formula & symmetry & functional & lattice parameter a [Å] & c lattice constant [Å] & crystal density [g cm⁻³] & average nearest-neighbour interatomic distance [Å] & shortest Se nearest-neighbour distance [Å] & largest Se–ligand distance in the first coordination shell [Å] \\
\hline
Cu$_2$ZnPbSe$_4$ & I$\bar{4}$ & r2SCAN & 5.758 & 11.54 & 6.210 & 2.452 & 2.401 & 2.726 \\